DFT results

corundum-type lutetium sulfide by PBEsol -> V/N 23 Å³ per atom
HfZr2CN2 (Immm), (010) surface, 6.9 Å film by WC (remark: doubtful: it includes the strain energy of another functional's geometry) -> surface energy σ 1.8 J m⁻²
HfNbN$_{2}$(11$\bar{2}$0) (P$\bar{3}$m1), thickness t = 7.5 Å by r2SCAN (remark: doubtful: it includes the strain energy of another functional's geometry) -> surface energy σ 2.7 J m⁻²
niobium (Nb) (Im$\bar{3}$m) by WC -> electronic DOS in a window of about ±0.2 eV centered on the Fermi energy 1.493 states/eV per atom, average electron speed at the Fermi level 5.702 10⁵ m/s
hafnium germanate (HfGeO$_{4}$) (C2/c), neutral Ge monovacancy (V$_\text{Ge}$), 24-atom host supercell, chemical potentials taken from the elemental phases by PBEsol (remark: doubtful: it relaxed to a cell whose proportions differ from the given one's by over 8%) -> E$_{form}$ 11.3 eV
ZrTiAl$_{2}$Sb$_{2}$ (F222) by PBEsol (remark: doubtful: it includes the strain energy of another functional's geometry) -> formation energy -0.4 eV/atom
Pb$_{5}$S$_{2}$Se$_{2}$Te(11$\bar{2}$0) (R$\bar{3}$m), thickness t = 6.5 Å by PBEsol -> work function φ 4.3 eV
In$_{5}$Al$_{3}$As$_{2}$Sb$_{6}$ (Pm) by PBEsol (remark: doubtful) -> Hill shear modulus 23.42 GPa, polycrystalline Young's modulus (Hill) 60.28 GPa, Poisson's ratio (Hill) 0.287, empirically estimated Vickers hardness 3.537 GPa, longitudinal wave speed c$_{L}$ in a polycrystal 3.887 km s⁻¹, S-wave velocity of the polycrystalline material 2.126 km s⁻¹
Tl$_{2}$ZnICl$_{3}$ (P2$_{1}$) by PET-OMAD-S (machine-learned potential) -> Hill shear modulus 3.53 GPa, polycrystalline Young's modulus (Hill) 9.65 GPa, maximum zone-centre phonon frequency ω$_{max}$ of the modelled cell 292.1 cm^-1, ΔH$_{mix}$ relative to Tl$_{2}$ZnI$_{4}$ (P21) and Tl$_{2}$ZnCl$_{4}$ (P21) 11.20 meV atom⁻¹, Poisson's ratio (Hill) 0.367, longitudinal wave speed c$_{L}$ in a polycrystal 1.764 km s⁻¹
Hf$_{3}$Co$_{2}$Si$_{3}$ (Cmcm) by PBEsol -> electronic DOS in a window of about ±0.4 eV centered on the Fermi energy 0.718 states/eV per atom
CdMgO$_{2}$(10$\bar{1}$0) (R$\bar{3}$m), thickness t = 4.5 Å by PBE -> surface energy σ 1.3 J m⁻²
Pb2HfTiO6 (Pmm2), Cl substituting for O (next to 1 Hf and 1 Ti), 8.33% Cl by PBE -> unit-cell edge length a 4.021 Å, lattice parameter b 9.603 Å, c-axis lattice parameter 3.990 Å, ⟨d⟩ from the doped site to its 2 NNs 2.717 Å, change in cell volume per atom 10.57 %
zinc blende aluminum phosphide by MACE-MPA-0 (machine-learned potential) -> maximum zone-centre phonon frequency ω$_{max}$ of the modelled cell 416.8 cm^-1
zinc blende gallium nitride (F$\bar{4}$3m), Sn substitutional on Ga (Sn$_\text{Ga}$), sublattice concentration 1/16 by PBEsol -> theoretical largest gap near E$_{F}$ 1.362 eV, theoretical highest occupied to lowest unoccupied eigenvalue gap 0.000 eV [measured: undoped GaN (zincblende, F-43m): band gap = 3.23 eV (298 K)]
GaAlN2 (P3m1), (11-20) surface, 7.9 Å film by PET-OMat-S (machine-learned potential) -> surface energy σ 2.0 J m⁻²
TiNiGe (Pnma) by PET-OMat-S (machine-learned potential) -> V/N 14 Å³ per atom
HfNbO4 (P-4m2), Y substituting for Hf, 1 in 4 by PBEsol -> unit-cell edge length a 3.556 Å, c-axis lattice parameter 5.114 Å, ⟨d⟩ from the doped site to its 4 NNs 2.238 Å, change in cell volume per atom 2.308 %
Ga$_4$InAlN$_6$ (Cm, no. 8) by MACE-MPA-0+D3(BJ) (machine-learned potential) -> V/N 12 Å³ per atom
ZrSiC2 (R3m), (11-20) surface, 6.6 Å film by PBEsol -> surface energy σ 1.5 J m⁻²
Cu2ZrP2 (P-3m1), (0001) surface, 6.1 Å film by RPBE -> theoretical band gap E$_{g}$ 0.0 eV
Ge$_{3}$SnSi$_{2}$N$_{8}$ (Pm) by PET-OMat-S+D3(BJ) (machine-learned potential) -> Hill shear modulus 71.99 GPa, polycrystalline Young's modulus (Hill) 184.8 GPa, maximum zone-centre phonon frequency ω$_{max}$ of the modelled cell 971.2 cm^-1
ZrNi$_{2}$ (Fd$\bar{3}$m), neutral Zr monovacancy (V$_\text{Zr}$), Ni-rich case, periodic cell with 24 atoms by MACE-MPA-0 (machine-learned potential) -> E$_{form}$ -0.4 eV
α-V2O5 (Pmmn), (010) surface, 5.8 Å film by PBE (remark: doubtful: it includes the strain energy of another functional's geometry) -> surface energy σ 0.5 J m⁻²
wurtzite zinc selenide(10$\bar{1}$0), thickness t = 6.9 Å by LDA -> ionization potential 5.7 eV [measured: ZnSe (phase not stated): ionisation energy = 6.82 eV (photothreshold)]